DFT results

According to r²SCAN, a Zn atom (bonded to 5 O; 3.43 Å from the defect) at an O vacancy (charge 0; the missing O was bonded to 2 In and 1 Ga; nearest metals Ga at 1.6 Å, In at 1.8 Å, In at 2.4 Å, Ga at 3.3 Å and Zn at 3.4 Å) in a-InGaZnO₄ cooled at a rate of 3 × 10¹² K/s (remark: not checked against measurements; a learned potential made the glass; with the core hole its sign may differ) has a Zn 1s XPS binding energy shift (initial-state approximation) referenced to the mean of all Zn sites in the defect-free film of 0.45 eV and an initial-state contribution to the Zn 1s binding energy shift, referenced to the same atom with no defect present of 0.07 eV.